crystal; space group; functional; result
Ga12Al6Sn; R-3m, #166; r2SCAN; "interband imaginary permittivity ε″ at 3 eV 10; interband imaginary permittivity ε″ at 5 eV 2.4"
Li2UPu3S6; C2/m; r2SCAN; computed Eg 0.0 eV
maricite NaMnPO4; Pnma; r2SCAN+U; "effective mass of electrons along the crystallographic c axis 0.49 mₑ; electron mass parallel to the a-axis 0.50 mₑ; me* along b 0.52 mₑ"
L12 TiCo3; Pm-3m; r2SCAN; "unscreened free-electron (Drude) plasma energy 4.65 eV; ħω of the lowest plasmon 13.46 eV; solar absorptance αs (opaque) 39 %; T_vis of a 10 nm film 9 %; average interband ε₂ between 800 and 2500 nm 28"
Lu3BiO3; C2/m, #12; r2SCAN shifted to the HSE06 gap+SOC; "index of refraction along b at a wavelength of 589 nm 2.82; refractive index at 589 nm in a direction 12° from the a axis 3.07; refractive index at 40° from [001] at a wavelength of 589 nm 3.40"
Tl5Pb3Br12; P-62m; r2SCAN+rVV10; cell volume per atom 34 A^3/atom
Ni7SiAs2P2; I4/mmm, #139; r2SCAN; "L* (CIELAB colour) 84; a* (CIELAB colour) -2; CIE 1976 b* coordinate 5; C* 5"
AmHg2Cd; Fm-3m, #225; r2SCAN; formation energy from the elements -0.4 eV atom⁻¹
La5Se5S2; C2/m, #12; r2SCAN+rVV10; "L* (CIELAB colour) 53; a* (CIELAB colour) 0.00; CIE 1976 b* coordinate -5; C* 5"
LiSrNpO5; C2/c, #15; r2SCAN; "energy above the hull (EAH) 44 meV/atom; E_coh 5.57 eV atom⁻¹; crystal density 5.70 g/cm^3; energy of formation including the spin-orbit interaction -2.876 eV atom⁻¹"
SrPd4Zn8; I4/mmm, #139; r2SCAN; "spectral position of the reflectivity minimum 390 nm; reflectance at the local minimum of the reflection spectrum 47 %"
Ca2Cu6As5; I4/mmm, #139; r2SCAN; formation energy from the elements -0.4 eV atom⁻¹